First-principles data

formula; method; remark; per-path rate constant for hopping in the lowest-barrier direction at 25 °C [s⁻¹]; per-path rate constant for hopping in the lowest-barrier direction at 100 °C [s⁻¹]; per-path rate constant for hopping in the lowest-barrier direction at 250 °C [s⁻¹]; per-path rate constant for hopping in the lowest-barrier direction at 400 °C [s⁻¹]
Al adatom on Cu(100); transition-state theory on PBEsol with r2SCAN+rVV10's prefactor; the same calculation in r2SCAN+rVV10 missed its lab check on barriers; 3300; 240000; 3.3e+07; 4.9e+08
single Cu adatom on 1 ML pseudomorphic Ag/Ru(0001); transition-state theory on r2SCAN+rVV10; "not checked against measurements; the added element's arrangement is assumed; only a scale, as the barrier is under 3 kT"; 1.8e+11; 2.9e+11; 5e+11; 6.7e+11